Calculated properties

cubic InP in F-43m, P–N defect pair (P_In–N_P), charge 0, C3v symmetry, local vibrational mode: the 7th highest of 7 found about its light atoms, shared by the defect's P and N, in a phonon gap by r2SCAN meta-GGA (remark: its lab check passed, but had no case like this; further local modes may be missing) → isotope shift of the harmonic wavenumber (¹⁵N in place of ¹⁴N at the defect's N) -1.0 cm-1
cubic GaAs, H–vacancy defect pair (H_i–V_As), charge +2, C3v symmetry, local vibrational mode: the highest of 2, mainly a stretch of Ga-H by r2SCAN meta-GGA → isotope shift of the harmonic wavenumber (D in place of the defect's H) -472.9 cm-1, harmonic H/D wavenumber ratio (D in place of the defect's H) 1.405
wurtzite GaN, N–B defect pair (N_i–B_Ga), charge +3, Cs symmetry, local vibrational mode: the 7th highest of 13, mostly of atoms other than the defect's N and B, in a phonon gap by r2SCAN meta-GGA (remark: its lab check passed, but had no case like this) → isotope shift of the harmonic wavenumber (¹⁵N in place of ¹⁴N at the defect's N) -1.6 cm-1, isotope shift of the harmonic wavenumber (¹⁵N in place of ¹⁴N at an N 1.46 Å from the defect's B) -9.4 cm-1
cubic Y2O3 in Ia-3, H–Si defect pair (H_i–Si_Y), charge +2, C1 symmetry, local vibrational mode: the highest of 7, mainly a stretch of O-H by r2SCAN meta-GGA (remark: rough, as the stretch pulls hard on its neighbours) → isotope shift of the harmonic wavenumber (D in place of the defect's H) -898.3 cm-1, harmonic H/D wavenumber ratio (D in place of the defect's H) 1.374, isotope shift of the harmonic wavenumber (¹⁸O in place of ¹⁶O at an O 0.99 Å from the defect's H) -10.6 cm-1